First-principles data

At the HSE06 level, an As vacancy near the pseudomorphic Al₀.₂₅Ga₀.₇₅As/GaAs(001) interface (in the Al₀.₂₅Ga₀.₇₅As, 7.8 Å away from interface 2, site bonded to 1 aluminum and 3 gallium atoms) (remark: one site in one model) shows a net spin polarization N↑ − N↓ in charge state -3 of 0.00 Bohr magnetons and a minimum cross-vacancy Al-Ga distance, q = -3 of 2.59 angstrom.